| Formula | System | Method | Remark | Segregation energy ΔE_seg from a bulk W substitutional site (negative if bound) [eV] |
|---|---|---|---|---|
| Cu segregated at the Σ5 (210)[001] symmetric tilt grain boundary in bcc W | replacing W at the most compressed boundary site, coverage of one solute atom per 0.90 nm² | DFT (r2SCAN) | this method missed its lab check | -0.91 |